Simulation summary

crystal & symmetry & system & method & remark & ΔE relative to the C2/m ordered structure (42% unlike pairs) [meV/atom] \\
\hline
ordered Sc$_{0.75}$In$_{0.25}$N & Cmmm, #65 & - & DFT (PBE) & doubtful: it includes the strain energy of another functional's geometry & 2.657 \\
ordered Mg$_{0.75}$Zn$_{0.25}$O & Cmmm, #65 & - & HSE06 hybrid DFT & doubtful: it includes the strain energy of another functional's geometry & 0.627 \\
Y$_3$InN$_4$ & C2/m, #12 & C2/m ordered phase, 46% dissimilar pairs & r2SCAN meta-GGA & - & 4.930 \\
Lu$_3$InN$_4$ & C2/m, #12 & C2/m ordered phase, 46% dissimilar pairs & DFT (PBEsol) & - & 3.836 \\